First-principles data

Mg3AsCl3 (Pm-3m) by DFT (PBEsol) => cell volume per atom 20.8 Å3/atom
InAl4BP6 (P3m1) by r2SCAN meta-GGA => cell volume per atom 19.9 Å3/atom
RuCuBi2O6 (R3) by AM05 (remark: not the ground state; doubtful: this method may have relaxed the cell to another structure than the given one) => cell volume per atom 12.5 Å3/atom
NaLiIn2Se4 (I-4) by PET-OMAD-S+D3(BJ) (machine-learned potential) => cell volume per atom 27.0 Å3/atom
Hf4Zr (I4/m) by r2SCAN+D3(BJ)+SOC => cell volume per atom 22.2 Å3/atom
ScCo4Au (F-43m) by r2SCAN meta-GGA => cell volume per atom 13.3 Å3/atom
Be4SO3 (Amm2), +1% biaxial strain in the (001) plane by r2SCAN meta-GGA => cell volume per atom 9.0 Å3/atom
Ta2CrFe (Fm-3m), +3% equibiaxial strain in (001) by DFT (PBEsol) => cell volume per atom 14.6 Å3/atom
K2Na2HgAs2 (R-3m) by DFT (PBEsol) => cell volume per atom 32.9 Å3/atom
InGaPSb (Pmm2) by revTPSS => cell volume per atom 27.1 Å3/atom
SrBrCl (F-43m) by DFT (PBEsol) => cell volume per atom 30.0 Å3/atom
CsNaCd2P2 (P-3m1) by TM (remark: doubtful: it relaxed to a cell whose proportions differ from the given one's by over 8%) => cell volume per atom 25.3 Å3/atom
GdCoGe3 (Fmm2) by HSE06 hybrid DFT => cell volume per atom 17.5 Å3/atom
Fr2ZnF5 (P4/mmm), uniaxial [110] strain of +1% by PET-MAD-S 1.6 (machine-learned potential) => cell volume per atom 20.6 Å3/atom
MoIn4 (Im-3m) by HISS => cell volume per atom 25.2 Å3/atom
Ba3S2Se (P-3m1) by DFT (PBEsol) => cell volume per atom 32.8 Å3/atom
Ta2V4N3 (C2/m) by PET-OMat-S (machine-learned potential) => cell volume per atom 11.6 Å3/atom
Fe2GaB2 (P2/m) by HSE06 hybrid DFT => cell volume per atom 9.2 Å3/atom
ZrVI6 (P-31m) by DFT-LDA (remark: not the ground state) => cell volume per atom 33.5 Å3/atom
In2AlGaP2Sb2 (Cm) by DFT (PBEsol) => cell volume per atom 26.8 Å3/atom
WMnMoAl (F-43m) by HSE06 hybrid DFT => cell volume per atom 15.2 Å3/atom
Si4CGe3 (Amm2), external pressure of 3 GPa by DFT (PBEsol) => cell volume per atom 17.8 Å3/atom
TiMo (Fd-3m) by PBEsol+SOC => cell volume per atom 15.5 Å3/atom
BaHfSb2O8 (C2/m) by r2SCAN meta-GGA => cell volume per atom 17.1 Å3/atom